Task: estimate the DFT-r2SCAN result for the (110) facet of hieratite (potassium hexafluorosilicate) (slab thickness = 5.8 Å) (remark: doubtful: it includes the strain energy of another functional's geometry).
Answer: specific surface energy 0.21 J m⁻²

Q: What does DFT-r2SCAN give for a lacunar spinel GaV4S8(001) slab (space group F-43m) (slab thickness = 14.4 Å) (remark: doubtful: it includes the strain energy of another functional's geometry)?
A: The specific surface energy is 0.37 J m⁻².

Task: estimate the MS2 result for a MnLi2O2F(010) slab (space group Cc) (slab thickness = 8.7 Å) (remark: doubtful: it includes the strain energy of another functional's geometry).
Answer: specific surface energy 1.28 J m⁻²

Task: estimate the DFT (LDA) result for the (100) surface of CuBiOTe (space group P4/nmm) (8.0 Å film) (remark: doubtful: it includes the strain energy of another functional's geometry).
Answer: specific surface energy 0.64 J m⁻²

Q: What does WC give for a Sn8AuPt(100) slab (space group C222) (slab thickness = 6.4 Å) (remark: doubtful: it includes the strain energy of another functional's geometry)?
A: The specific surface energy is 0.62 J m⁻².

Q: What does PET-OMAD-S (machine-learned potential) give for a GaLi2PTe(110) slab (space group P4/mmm) (slab thickness = 7.6 Å)?
A: The specific surface energy is 0.36 J m⁻².

Q: What does DFT-r2SCAN give for the (001) surface of orthorhombic CaCl2 (space group Pnnm) (4.1 Å film)?
A: The specific surface energy is 0.32 J m⁻².

Task: estimate the DFT-r2SCAN result for an InSc3YN5(110) slab (space group I4mm) (slab thickness = 4.6 Å).
Answer: specific surface energy 1.10 J m⁻²

Task: estimate the PW91 result for a NiPtGe2(010) slab (space group Pmn2_1) (slab thickness = 16.7 Å) (remark: doubtful: it includes the strain energy of another functional's geometry).
Answer: specific surface energy 1.47 J m⁻²

Task: estimate the DFT-PBEsol result for an ordered AlAs0.5Sb0.5(11-20) slab (space group P3m1) (slab thickness = 4.2 Å).
Answer: specific surface energy 0.54 J m⁻²

Q: What does DFT (LDA) give for a W2Ti(0001) slab (space group P-3m1) (slab thickness = 16.5 Å) (remark: doubtful: it includes the strain energy of another functional's geometry)?
A: The specific surface energy is 4.25 J m⁻².

Task: estimate the DFT-PBEsol result for the (100) surface of VMoCo2Si2 (space group Pmn21) (5.3 Å film).
Answer: specific surface energy 3.25 J m⁻²

Q: What does PET-OMat-S (machine-learned potential) give for an ordered Hf0.5Zr0.5C(110) slab (space group P4/mmm) (slab thickness = 4.6 Å)?
A: The specific surface energy is 1.69 J m⁻².

Q: What does revPBE give for a WCoP(001) slab (space group Pnma) (slab thickness = 6.7 Å) (remark: doubtful: it includes the strain energy of another functional's geometry)?
A: The specific surface energy is 2.44 J m⁻².

Task: estimate the PET-MAD-S 1.6+D3(BJ) (machine-learned potential) result for a NaK2Cl3(11-20) slab (space group P-3m1) (slab thickness = 6.5 Å).
Answer: specific surface energy 0.40 J m⁻²

Q: What does DFT-PBEsol give for a Ge2SbAuTe5(11-20) slab (space group P3m1) (slab thickness = 4.3 Å) (remark: doubtful: it includes the strain energy of another functional's geometry)?
A: The specific surface energy is 0.30 J m⁻².

Q: What does DFT-PBE give for the (001) surface of Ta2WSi6 (space group C222) (19.6 Å film) (remark: doubtful: it includes the strain energy of another functional's geometry)?
A: The specific surface energy is 2.25 J m⁻².

Q: What does PET-OMat-S (machine-learned potential) give for a Sn4Pd(110) slab (space group Ccce) (slab thickness = 8.6 Å)?
A: The specific surface energy is 0.46 J m⁻².

Q: What does revPBE+U give for an ordered Mg0.8Zn0.2O(100) slab (space group C2/m) (slab thickness = 4.3 Å) (remark: doubtful: it includes the strain energy of another functional's geometry)?
A: The specific surface energy is 2.89 J m⁻².

Task: estimate the PET-MAD-S 1.6 (machine-learned potential) result for a matlockite-type PbFBr(100) slab (slab thickness = 6.2 Å).
Answer: specific surface energy 0.39 J m⁻²

Task: estimate the MACE-MPA-0 (machine-learned potential) result for the (11-20) surface of In2CO (space group P3m1) (5.6 Å film).
Answer: specific surface energy 0.92 J m⁻²

Task: estimate the DFT-PBE result for a TaTiSi4(010) slab (space group Amm2) (slab thickness = 3.5 Å) (remark: doubtful: it includes the strain energy of another functional's geometry).
Answer: specific surface energy 2.02 J m⁻²

Q: What does DFT-r2SCAN give for a cubic cobalt diselenide(001) slab (slab thickness = 8.8 Å) (remark: doubtful: it includes the strain energy of another functional's geometry)?
A: The specific surface energy is 0.45 J m⁻².

Q: What does AM05 give for an ordered CdS0.5Se0.5(11-20) slab (space group R3m) (slab thickness = 6.3 Å)?
A: The specific surface energy is 0.37 J m⁻².

Q: What does DFT (LDA) give for a Pd2LaAs2(100) slab (space group I4/mmm) (slab thickness = 8.5 Å)?
A: The specific surface energy is 1.31 J m⁻².

Q: What does revPBE give for an ordered Hf0.25Zr0.75(0001) slab (space group P6_3/mmc) (slab thickness = 10.2 Å) (remark: doubtful: it includes the strain energy of another functional's geometry)?
A: The specific surface energy is 1.60 J m⁻².

Task: estimate the PET-MAD-S 1.6 (machine-learned potential) result for a ruthenium(11-20) slab (slab thickness = 8.2 Å).
Answer: specific surface energy 3.49 J m⁻²

Task: estimate the DFT (LDA) result for a Hg4S2SeTe(010) slab (space group Cm) (slab thickness = 6.5 Å) (remark: doubtful: it includes the strain energy of another functional's geometry).
Answer: specific surface energy 0.40 J m⁻²

Task: estimate the PET-OMat-S (machine-learned potential) result for an Al2CuCo(100) slab (space group Pmn2_1) (slab thickness = 8.3 Å).
Answer: specific surface energy 1.36 J m⁻²

Q: What does PET-OMat-S (machine-learned potential) give for a PbSbO2Cl(100) slab (space group Cmcm) (slab thickness = 11.4 Å)?
A: The specific surface energy is 0.44 J m⁻².

Q: What does DFT-PBE give for a MgHg2STe2(100) slab (space group Imm2) (slab thickness = 4.5 Å) (remark: doubtful: it includes the strain energy of another functional's geometry)?
A: The specific surface energy is 0.17 J m⁻².

Task: estimate the PET-OMat-S (machine-learned potential) result for a NiPtCoFe(110) slab (space group P4mm) (slab thickness = 3.7 Å).
Answer: specific surface energy 2.16 J m⁻²